DFT results

According to MACE-MPA-0 (machine-learned potential), CuSn2 (Fm-3m) has a formation energy of 0.03 eV atom⁻¹.
At the PET-OMat-S (machine-learned potential) level, Cd2TlPN4 (Pmn21) shows a formation energy of 0.11 eV atom⁻¹.